When the reaction [C2H3O2]* + MoOF4 → F* + [C2H3O2]MoOF3 at a full inhibitor layer of acetic acid (bound by AcOH + OH* → C2H3O2* + H2O; 3.4 per nm²) on amorphous SiO2 with 4.1 OH per nm² (1.45 nm² cell) is calculated with optB88-vdW//r2SCAN+rVV10 (remark: not checked against measurements; from a constrained structure, not a true saddle; one patch of a glass that a learned potential made; the slab has a lower form), the saddle-point energy relative to the isolated reactants is -0.46 eV and the Ea from the adsorbed state is 0.62 eV.